Crystal; System; Functional; Remark; gas permeation barrier, taken as the maximum insertion energy along the easiest path through the glass with respect to the free gas [eV]; Diffusion energy barrier ΔE_diff (top of the easiest pathway through the glass, with the lowest-energy site as zero) [eV]
amorphous SiO2 of low density; one Ne atom, at one cell's bottleneck, centred 2.93 Å from the nearest atom of the undisturbed glass, closest contact Ne to O 2.95 Å; PBE0-D3(BJ) on r2SCAN+rVV10 geometries; "not checked against measurements; the glass is a bond-switching model; a lower path may be missing; the top is approximate, as no saddle converged"; -0.05; 0.01